LaIn2Al (space group P4/mmm)
functional: r2SCAN
resistivity times mean free path along worst axis: 14.0 ×10⁻¹⁶ Ω m²

Mn4 O15 Sr7 (space group P2<sub>1</sub>/c)
functional: r2SCAN+U
shear modulus: 66.6 GPa
Young's modulus: 168 GPa
Poisson ratio: 0.26
density: 5.23 g/cm³
hydrostatic bulk modulus: 115 GPa
universal anisotropy index: 0.16

Ni2 Pt1 Sn6 (space group P-31m)
functional: r2SCAN
states at the Fermi level: 0.48 per eV per atom

C<sub>14</sub>H<sub>12</sub>BrClN<sub>2</sub>O<sub>4</sub> (space group P2<sub>1</sub>)
functional: r2SCAN+rVV10
formation energy: -0.21 eV per atom

Ir2 Pt1 Ti3 (space group Cmmm)
functional: r2SCAN
nearest neighbours (Ti–Ir): 2.71 Å
nearest neighbours (Ti–Pt): 2.73 Å

Cr3C2 (space group R-3c)
functional: r2SCAN
mean Bader basin volume (Cr): 9.5 Å³
mean Bader basin volume (C): 10.2 Å³

Np2 O6 Pa1 (space group Immm)
functional: r2SCAN+U
sizes of spin moments (with spin-orbit coupling, Np): 2.90 μB

Ca2 Mg1 Pt2 Sn3 (space group Cm)
functional: r2SCAN
elastic constant (C44): 63.5 GPa
elastic constant (C55): 41.1 GPa
elastic constant (C66): 35.3 GPa
elastic constant (C15): 2.7 GPa
elastic constant (C25): 5.4 GPa
elastic constant (C35): 1.8 GPa

RbPdVS4 (space group I4/mcm)
functional: r2SCAN+rVV10
bulk modulus: 20 GPa

La2TaS6 (space group P21/c)
functional: r2SCAN
electrons per atom (filled shells, La 5d): 1.7
electrons per atom (filled shells, La 4f): 0.2
band centre from the Fermi level (filled shells, La 4f): -1.44 eV
electrons per atom (filled shells, Ta 5d): 3.5
electrons per atom (filled shells, S 3p): 4.6
band centre from the Fermi level (filled shells, S 3p): -2.07 eV

Mo4 Nb5 Ti2 (space group C2/m)
functional: r2SCAN
states at the Fermi level per eV per atom of its element (Ti 3d): 1.13
states at the Fermi level per eV per atom of its element (Nb 4d): 0.85
states at the Fermi level per eV per atom of its element (Mo 4d): 0.88

La3YAl8 (space group P3m1)
functional: r2SCAN
resistivity times mean free path along worst axis: 19.6 ×10⁻¹⁶ Ω m²

TiRhSi (space group P-62m)
functional: r2SCAN
volume: 14.3 Å³ per atom

Ag3TeSe3Br (space group R3m)
functional: r2SCAN+rVV10 shifted to the HSE06 gap
refractive index at 589 nm (across c): 3.47
refractive index at 589 nm (along c): 2.95

NaCo(SO4)F·2H2O (space group P21/m)
functional: r2SCAN+U
gap slope with pressure: -4.5 meV/GPa
calculated gap slope with log volume: 0.20 eV
calculated least direct gap slope with log volume: 0.19 eV
log moment slope with log volume: 0.00
hydrostatic bulk modulus: 44.6 GPa

Al1 Ru2 Ti1 (space group P4/mmm)
functional: r2SCAN
mean Bader basin volume (Ru): 20.4 Å³
mean Bader basin volume (Ti): 8.8 Å³
mean Bader basin volume (Al): 5.5 Å³